According to r²SCAN, B3N2P (Imm2) (+2.4% biaxial strain in the (100) plane) has a volume of 8.1 Å³/atom.
According to PET-OMat-S (machine-learned potential), Hf2ZnC (P63/mmc) has a Hill shear modulus of 69.53 GPa, a Young's modulus (Voigt–Reuss–Hill average) of 175.0 GPa, a single-crystal elastic constant C11 of 258.9 GPa, a single-crystal elastic constant C12 of 78.31 GPa, a single-crystal elastic constant C13 of 60.07 GPa and a single-crystal elastic constant C33 of 188.1 GPa.
At the r²SCAN level, ScCsO₂ (#129) shows a theoretical minimum direct band gap of 4.056 eV.
At the PBEsol level, WV (#227) (+1.5% biaxial strain in the (111) plane) shows a wavenumber of the lowest-lying optical phonon at the Brillouin zone centre (negative if imaginary) of 187.6 cm-1.